| Crystal | Space group | Case | Functional | Remark | Result |
|---|---|---|---|---|---|
| cubic Al | No. 225 | freestanding 0.75-nm-diameter nanowire oriented along the [111] direction, 19 atoms in one repeat length | RPBE on rescaled r2SCAN geometries | this method missed its lab check on elements' work functions | work function 4.09 eV |
| Sn adatom on a free-standing 1T-TiS₂ monolayer with a nearest-neighbour S divacancy across the layer, one vacancy in the top and one in the bottom face | - | initial adsorption site, periodic layer of 46 atoms per supercell | r2SCAN+rVV10 | - | work function (on the atom's side) 5.48 eV |